Computed values

HSE06 gives ordered BaW0.5Mo0.5O4 [#82] a computed lowest direct bandgap of 5.76 eV, a computed Eg^SOC of 5.67 eV and a computed Eg^dir (with SOC) of 5.73 eV.
HSE06 gives OsBr6Cl2 [P21/c] a computed lowest direct bandgap of 1.35 eV.
HSE06 gives Cu2PuCl8 [P-1] a computed lowest direct bandgap of 2.28 eV.
HSE06 gives MnTiSb2O8 [Cmmm] a computed lowest direct bandgap of 1.80 eV and a computed Eg^SOC of 1.68 eV.
HSE06 predicts that ZnMnIn2Br6 [P1] has a computed lowest direct bandgap of 4.02 eV.
HSE06 gives SrBr2·2H2O [#15] a computed lowest direct bandgap of 5.49 eV, a computed Eg^SOC of 5.31 eV and a computed Eg^dir (with SOC) of 5.33 eV.
HSE06 predicts that K5OBrCl2 [#71] has a computed lowest direct bandgap of 2.40 eV and a computed Eg^SOC of 2.40 eV.
HSE06 predicts that ordered Rb0.5K0.5ClF4 [#82] has a computed lowest direct bandgap of 5.48 eV and a computed Eg^SOC of 5.35 eV.
HSE06 predicts that WMo2Te4Se2 [#156] has a computed lowest direct bandgap of 0.87 eV, a computed Eg^SOC of 0.71 eV and a computed Eg^dir (with SOC) of 0.71 eV.
HSE06 predicts that MgFeF5 [#14] has a computed lowest direct bandgap of 5.17 eV.
HSE06 predicts that BeInF5 [#15] has a computed lowest direct bandgap of 7.59 eV and a computed Eg^SOC of 7.59 eV.
HSE06 predicts that Bi2TeS5 [Cmcm] has a computed lowest direct bandgap of 0.77 eV, a computed Eg^SOC of 0.61 eV and a computed Eg^dir (with SOC) of 0.71 eV.
HSE06 predicts that ordered Rb0.5K0.5H [#166] has a computed lowest direct bandgap of 4.13 eV and a computed Eg^SOC of 4.13 eV.
HSE06 predicts that K2NaVF6 [#166] has a computed lowest direct bandgap of 3.69 eV.
HSE06 gives C12H22Br2MgN10O6 [#2] a computed lowest direct bandgap of 3.88 eV and a computed Eg^SOC of 3.82 eV.
HSE06 predicts that Mg3Al7Si4O22 [Amm2] has a computed lowest direct bandgap of 3.13 eV.